Simulation summary

| Compound | Theory | Remark | Static dielectric constant |
|---|---|---|---|
| a-Hf-Mg-O-N (cation ratio Hf:Mg = 60:40, N/(N+O) = 0.16) | r²SCAN | a learned potential made the glass | 17.6 |